H1 Li1 Se1 (Ama2, #40) | r²SCAN | volume 18.4 Å³/atom
B1 Nb1 Ru1 (P6̄2m, #189) | r²SCAN | E_f -0.58 eV atom⁻¹
Ga1 Pt1 Rh2 Sc4 (R3̄m, #166) | r²SCAN | volume-normalised absorption cross-section of a small spherical particle in water over 400–700 nm 22 μm²/μm³ | volume-normalised absorption cross-section of a small spherical particle in water over 700–1350 nm 6.6 μm²/μm³
Y4P2Te (R-3m) | r²SCAN+rVV10 | net magnetization 0.00 μ_B/atom
Al2 Fe3 La1 (P6/mmm, #191) | r²SCAN | net magnetization 0.00 μ_B/atom
Cs1 Na1 P2 Pt1 (Cmcm, #63) | r²SCAN+rVV10 | 5p-projected electron count per Cs site in the occupied bands 5.9 | Cs 5p-band center vs. VBM (occupied states) -9.64 eV | 5d-projected electron count per Pt site in the occupied bands 9.0 | Pt 5d-band center vs. VBM (occupied states) -3.30 eV | 3p-projected electron count per P site in the occupied bands 3.9 | P 3p-band center vs. VBM (occupied states) -3.47 eV
Br4 Cl2 Pa1 Tl2 (C2/m, #12) | r²SCAN+rVV10 | energy above the hull (EAH) 8 meV per atom | E_coh 3.78 eV atom⁻¹ | theoretical density 5.81 g/cm^3 | spin-orbit-corrected formation energy per atom -1.500 eV atom⁻¹
C₁₄H₁₄N₂O₂S₂ (P1̄, #2) | r²SCAN+rVV10 | nearest-neighbour bond length d(H–N) 1.02 Å | nearest-neighbour bond length d(C–H) 1.08 Å | nearest-neighbour bond length d(C–N) 1.34 Å | C–C nearest-neighbor distance 1.38 Å | nearest-neighbour bond length d(O–S) 1.43 Å | nearest-neighbour bond length d(C–S) 1.68 Å
Ba1 S4 Sc2 (Cmcm, #63) | r²SCAN | Pugh's ratio B/G 1.81 | compressional wave velocity 5.79 km/s | transverse speed of sound 3.26 km/s | average sound velocity 3.63 km/s | θ_Debye 381 K | minimum lattice thermal conductivity 0.85 W/(m·K)
La2 O8 S2 Ta3 (Pnnm, #58) | HSE06 | computed lowest direct bandgap 1.84 eV | computed SOC-corrected band gap 1.81 eV | computed lowest direct energy gap with spin–orbit effects 1.83 eV
CsYSnTe3 (P21/m) | r²SCAN+rVV10 | conduction-band density-of-states effective mass 1.1 m_0 | effective density of states in the conduction band at 300 K 3e+19 cm⁻³ | ΔE to next CB 0.40 eV | hole effective mass 1.2 m_0 | mh* (DOS) 3.0 m_0 | 300 K effective density of valence-band states NV 1.3e+20 cm⁻³
SrCoCmO4 (I4mm) | r²SCAN+U shifted to the HSE06 gap | computed excess of the optical onset over the energy gap 0.32 eV | direct absorption onset at α = 10 μm⁻¹ 3.41 eV | direct-transition absorption coefficient α(589 nm) 0.00 per μm | ideal solar cell efficiency for a 0.5 μm thick absorber with direct absorption only 5.6 %
F1 O4 Rb3 (Immm, #71) | r²SCAN | E_f -1.39 eV atom⁻¹
Ga1 Mn1 Se3 (C2/m, #12) | r²SCAN+rVV10 | nearest-neighbour bond length d(Ga–Se) 2.33 Å | nearest-neighbour bond length d(Mn–Se) 2.49 Å
CaNi2SiP (P4/nmm) | r²SCAN | EFG tensor eigenvalue Vzz for Ca 1.03 ×10²¹ V/m² | ηQ(Ca) 0.00 | Ca NQCC (absolute value) 1.02 MHz | highest Ca NQR frequency 0.218 MHz | EFG tensor eigenvalue Vzz for Si -3.45 ×10²¹ V/m² | ηQ(Si) 0.00
ZnGa2TeS3 (P1) | r²SCAN | E_f -0.76 eV atom⁻¹
As1 C2 Ge1 Mn4 (P6̄m2, #187) | r²SCAN | ε2 at 3 eV excluding the intraband (Drude) term 19 | ε2 at 5 eV excluding the intraband (Drude) term 12
Cl3 Tl1 (C2/m, #12) | r²SCAN+rVV10 shifted to the HSE06 gap | direct absorption onset at α = 1 μm⁻¹ 3.48 eV | computed excess of the optical onset over the energy gap 0.17 eV | direct absorption onset at α = 10 μm⁻¹ 3.87 eV | direct-transition absorption coefficient α(589 nm) 0.00 per μm | ideal solar cell efficiency for a 0.5 μm thick absorber with direct absorption only 1.3 %
Cu1 Fe3 Sb12 (R3̄, #148) | r²SCAN | EFG tensor eigenvalue Vzz for Fe 5.89 ×10²¹ V/m² | ηQ(Fe) 0.44 | EFG tensor eigenvalue Vzz for Cu -0.86 ×10²¹ V/m² | ηQ(Cu) 0.27 | Cu NQCC (absolute value) 4.56 MHz | highest Cu NQR frequency 2.31 MHz
CaNi6Al12 (R-3m) | r²SCAN | ε2 at 3 eV excluding the intraband (Drude) term 18 | ε2 at 5 eV excluding the intraband (Drude) term 7.5
Mo1 Ta3 (Immm, #71) | r²SCAN | DOS at EF 0.88 per eV per atom
C2 Nb4 Pt1 (Cmcm, #63) | r²SCAN | 4d-projected electron count per Nb site in the occupied bands 4.0 | normalized first moment of the occupied Nb 4d projected density of states about EF -3.19 eV | 5d-projected electron count per Pt site in the occupied bands 8.8 | normalized first moment of the occupied Pt 5d projected density of states about EF -4.21 eV | 2p-projected electron count per C site in the occupied bands 3.2 | normalized first moment of the occupied C 2p projected density of states about EF -4.28 eV
Mg1 N6 Si2 Sr4 (Fddd, #70) | r²SCAN | average Bader charge of Sr 1.49 e | average Bader charge of Mg 1.67 e | average Bader charge of Si 3.09 e | average Bader charge of N -2.30 e
Mg5Al2Sn (I4/mcm) | r²SCAN | hyperbolic bandwidth 0.00 eV | average interband dielectric loss factor ε″ over the 800–2500 nm band 62